DFT results

1. ZrTaMo (space group Cmmm), (010) facet, d_slab = 13.9 Å: RPBE (remark: doubtful: it includes the strain energy of another functional's geometry) surface energy per unit area 1.7 J/m2